L10 PdPt in P4/mmm, (101) face, 11.4 Å thick
functional: PBE
calculated electronic band gap: 0.00 eV

TaWMo2S8 in Cm, two-dimensional (2D) nanosheet, thickness of 2 layers
functional: r²SCAN+D3(BJ)
average distance from each atom to its closest neighbor: 2.406 Å
thickness d from the bottommost to the topmost atom: 9.201 Å
mean interlayer spacing ⟨d⟩: 6.071 Å

zinc blende ZnS in F-43m
functional: r²SCAN+rVV10
calculated direct band gap: 2.668 eV
measured: band gap 3.68 eV (zincblende, 300 K)

gallium arsenide, (110) face, 4.1 Å thick
functional: HSE06@PBE
calculated electronic band gap: 2.14 eV
measured: bulk GaAs (F-43m): band gap 1.42 eV (300 K, bulk)

dinickel silicide in Fm-3m, neutral Si vacancy (V_Si), Ni-rich case, periodic cell with 24 atoms
functional: SevenNet-l3i5 (machine-learned potential)
ΔEf: 1.35 eV

Al5In3O12 in P1
functional: PBE
remark: doubtful
harmonic mean of the directional hole effective masses: 4.275 m_0

HfTi3O8 in Cmmm, neutral Hf-on-Ti antisite (Hf_Ti) (site 1 of 2), supercell of 24 atoms
functional: PBEsol
mean radial displacement of the defect's first coordination shell (positive outward): 0.086 Å
maximum displacement of a host atom from its unrelaxed position: 0.114 Å

titanium orthosilicate in Cmmm
functional: HSE03
calculated electronic band gap: 2.37 eV

ZrSeTe in P3m1, two-dimensional (2D) nanosheet, thickness of 2 layers
functional: PW91
remark: doubtful
electron work function: 4.87 eV

PdTaNbS6, sheet
functional: PBE
electron work function: 5.56 eV

PbSrTi2O6 in P4mm, Na replacing Sr (Na_Sr), 1/4 substitution
functional: PET-OMat-S (machine-learned potential)
energy of substitution: 3.63 eV

GeSi2C2Sn in P3m1
functional: PBE
cell length a: 3.523 Å
c: 8.817 Å

In4AlP4As in R3m, (11-20) surface, 8.3 Å film
functional: PET-OMAD-S (machine-learned potential)
surface energy σ: 0.66 J m-2

aluminum
functional: r²SCAN
density of electronic states g(E) within roughly 0.2 eV on either side of the Fermi level: 0.351 states/eV per atom
average Fermi velocity: 15.38 10⁵ m/s

RuPd2NiGe2 in P-4m2, (001) face, 6.5 Å thick
functional: PBE
surface energy σ: 1.14 J m-2

NaZn2Ga2 in I4/mmm
functional: LDA
V/N: 17.6 A^3/atom

PbSi3CGe3 in Cm, (010) face, 3.8 Å thick
functional: LDA
remark: doubtful: it includes the strain energy of another functional's geometry
surface energy σ: 0.95 J m-2

NbSn2 in Fddd, (010) surface, 5.0 Å film
functional: PBE
electron work function: 3.97 eV

Zn2TeSe in P-4m2
functional: Stillinger-Weber (force field)
mixing energy relative to ZnTe and ZnSe in the F-43m structure: 16.90 meV/atom

2H-WS2 in P63/mmc
functional: BLYP
calculated electronic band gap: 1.02 eV
measured: band gap 1.35 eV (indirect)

In3AlN3P in Pm, neutral P-on-In antisite (P_In) (site 2 of 3), supercell of 32 atoms
functional: LDA
calculated largest eigenvalue gap in the neighborhood of the Fermi level: 0.297 eV
calculated gap between the highest occupied and lowest unoccupied levels: 0.297 eV

K2CdSiSe4 in I-4, (100) face, 7.5 Å thick
functional: PBE
conduction band minimum below the vacuum level: 3.62 eV

scandium aluminate in R3c, neutral O vacancy (V_O), supercell of 40 atoms
functional: PBEsol
mean radial displacement of the defect's first coordination shell (positive outward): -0.012 Å
maximum displacement of a host atom from its unrelaxed position: 0.044 Å

Ag2Ga2SeS3 in C2
functional: PBEsol
maximum phonon frequency at Γ (simulation cell): 344.9 cm-1
mixing energy relative to AgGaS2 and AgGaSe2 in the I-42d structure: 3.291 meV/atom

BiSbSeTe2 in R3m, sheet, 2 layers
functional: revPBE+D3
remark: doubtful
conduction band minimum below the vacuum level: 4.67 eV

Li6AsPO8 in Pm
functional: PBEsol
ε∞ (isotropic average): 2.713
directionally averaged long-wavelength refractive index: 1.647

SnGeS2Se2 in Pm
functional: SCAN
remark: doubtful: it includes the strain energy of another functional's geometry
formation energy from the elements: -0.27 eV per atom

Mg2Ni3Ga in R-3m, neutral Ga vacancy (V_Ga), supercell of 24 atoms
functional: vdW-DF-cx
density of electronic states g(E) within roughly 0.4 eV on either side of the Fermi level: 0.674 states/eV per atom

silver bismuth sulfide in R-3m, (11-20) face, 8.1 Å thick
functional: LDA
ionisation energy: 4.80 eV

In2NAs in P3m1
functional: PBE
V/N: 22.3 A^3/atom

KNa3Au8 in P3m1
functional: PBE+D3
density of electronic states g(E) within roughly 0.4 eV on either side of the Fermi level: 0.238 states/eV per atom

Na2GeS3 in Cmc21
functional: r²SCAN
calculated electronic band gap: 2.94 eV